Calculated properties

According to PBEsol, Al4CoRu [R-3m] has an electronic DOS in a window of about ±0.2 eV centered on the Fermi energy of 0.513 states/eV per atom.
According to PBE, CaF2-type nickel disilicide (111) (15.6 Å thick) has a work function Φ of 4.6 eV. In the lab, NiSi2 (Fm-3m) shows a work function of 5.03 eV.